Q: What does rev-vdW-DF2 give for SnGe3Se4 (Pm-3m, no. 221)?
A: The calculated density is 5.720 g cm⁻³, the mean nearest-neighbour distance is 2.872 Å, the a is 5.743 Å, the average distance between Sn and its 6 nearest neighbours is 2.872 Å and the average distance between Ge and its 6 nearest neighbours is 2.872 Å.

Q: What does AM05 give for BaPbBiSbS6 (Cm, no. 8)?
A: The calculated E_gap is 0.00 eV.

Task: estimate the DFT (PBEsol) result for a neutral As-on-Sb antisite (next to 4 Ga) in InGa3As2Sb2 (Amm2) (32-atom cell, from the pure elements) (remark: doubtful: it includes the strain energy of another functional's geometry).
Answer: defect formation energy -0.01 eV

Q: What does DFT (PBE) give for a thin (001)-oriented layer of CrP (thickness of about 9 Å, with substitution of the outermost P by Sb)?
A: The electronic DOS in a window of about ±0.2 eV centered on the Fermi energy is 0.768 states/eV per atom, the DOS spin polarization near EF is 3.92 % and the largest local magnetic moment (spin contribution) is 1.881 μ_B.

Q: What does PET-OMAD-S (machine-learned potential) give for TiTaVN3 (C2, no. 5)?
A: The average volume per atom is 9.5 Å3/atom.

Q: What does PET-OMat-S (machine-learned potential) give for 1T-NiTe2 (P-3m1, no. 164)?
A: The formation energy per atom is -0.24 eV/atom.
Experiment gives it a formation enthalpy of -21 kcal/mol (298 K).

Task: estimate the DFT (PBEsol) result for the (010) surface of Fe3CoPdNi (Cm, no. 8) (7.2 Å thin film).
Answer: work function φ 4.70 eV

Q: What does DFT (PBEsol) give for a Zn substitutional on Al in Li3Al2 (R-3m, no. 166) (12.5% Zn-doped)?
A: The a is 4.421 Å, the unit-cell parameter c is 13.92 Å, the avg. dopant–NN distance (14 neighbors) is 2.886 Å and the per-atom volume change ΔV/V0 is -1.052 %.

Task: estimate the DFT (r2SCAN) result for a neutral W monovacancy in WMoO6 (P4mm, no. 99) (supercell of 32 atoms).
Answer: total magnetization of the cell 6.001 μ_B and largest local magnetic moment (spin contribution) 1.737 μ_B

Task: estimate the RPBE result for Zn substituting for Al (site 3 of 6) in Mn4Al11 (P-1) (1 in 22).
Answer: total magnetization of the cell 3.012 μ_B and largest local magnetic moment (spin contribution) 1.451 μ_B

Q: What does DFT (PBE) give for the (110) surface of GeSiO4 (C222_1, no. 20) (15.2 Å thin film)?
A: The electron affinity χ is 4.13 eV.

Q: What does DFT (PBE) give for the (110) surface of PtNiSi2 (Pmc2_1, no. 26) (9.0 Å thin film)?
A: The specific surface energy is 1.29 J/m2.

Task: estimate the DFT (r2SCAN) result for the (110) surface of rocksalt GdS (9.8 Å thin film) (remark: not the ground state).
Answer: largest local magnetic moment (spin contribution) 7.121 μ_B

Q: What does DFT (r2SCAN) give for a Mg substitutional on In (next to 1 As, 1 P and 2 Sb) in In2Al2SbPAs2 (Pm, no. 6) (12.5% Mg-doped) (remark: doubtful)?
A: The total magnetization of the cell is 0.333 μ_B and the largest local magnetic moment (spin contribution) is 0.046 μ_B.

Task: estimate the LAK result for a Sb substitutional on Ge in SiGe2N4 (I-42d, no. 122) (1 of 8 replaced).
Answer: total magnetization of the cell 1 μ_B and largest local magnetic moment (spin contribution) 0.198 μ_B

Task: estimate the DFT (PBEsol) result for the (11-20) surface of Ga2AsBi (R3m) (6.4 Å film).
Answer: specific surface energy 0.48 J/m2